Calculated properties

With r2SCAN+rVV10, we obtain for an MFM capacitor at 0 V (ferroelectric: tetragonal P4mm BaTiO3 (001), both electrodes: Au (001)) (16 cation planes thick, ending in TiO2 below and BaO above, fcc Au strained to fit the film, abrupt single-domain model, polarized toward the top interface, reached by spontaneous reversal from the opposite polarity, at the interface that the polarization points toward) (remark: not checked against measurements) an areal density of contacts from the film's Ba to the electrode's Au of 6.4 per nm², a shortest length of contacts from the film's Ba to the electrode's Au of 3.27 Å and a mean length of contacts from the film's Ba to the electrode's Au of 3.27 Å.